With PBEsol, we obtain for Cs3F2Cl [P-3m1] a heat of formation of -2.43 eV atom⁻¹. Calculations on the (100) surface of Si3C2Ge [Pmn21] (4.7 Å film) with LDA yield a D(E) averaged from about 0.2 eV below to about 0.2 eV above E_F of 0.361 states/eV per atom.